Calculated properties

Within r2SCAN+rVV10, an Ag (110)/Bi<sub>2</sub>Al<sub>4</sub>O<sub>9</sub> (100) junction is found to have a shortest distance across the interface of 2.35 Å and an interface dipole barrier of 1.08 eV. Within r2SCAN+rVV10 with HSE06 band edges, the interface between Pt (111) and scheelite-structured HfGeO<sub>4</sub> (001) is found to have an n-type SBH of 2.50 eV. Within r2SCAN+rVV10, the interface between Pt (001) and wurtzite-structured BeO (10−10) (remark: this method failed a lab check: a work of adhesion's change between two substrates) is found to have a work of interfacial separation per unit area of 0.92 J m-2, a W<sub>ad</sub> (capped at 2γ_metal) of 0.92 J m-2 and an equilibrium contact angle of 129 °. a TaC (100)/Fe (100) junction was studied in r2SCAN+rVV10, where its interface separation energy equals 2.89 J m-2, its shortest distance across the interface equals 2.00 Å and its Φ(film) − Φ(substrate) equals -0.10 eV.